Calculated properties

* Co$_9$Hf$_2$Y (space group R$\bar{3}$m): r2SCAN + SOC orbital moments (spins along c, Y) -0.024 μB, orbital moments (spins along c, Hf) -0.048 μB, orbital moments (spins along a, Y) -0.017 μB, orbital moments (spins along a, Hf) -0.038 μB
* P-62m TaN(11-20) on F-43m ScNiBi(100): r2SCAN+rVV10 with HSE06 band edges (remark: this method failed a lab check: a barrier's change between two metals on one substrate) hole barrier -0.19 eV
* gamma-MnSe: r2SCAN + SOC orbital moments (spins along a, Mn) 0.012 μB, orbital moments (spins along c, Mn) 0.012 μB
* PaIn$_2$CaTe$_4$ (space group P2/m): r2SCAN+rVV10 volume 34.5 Å³ per atom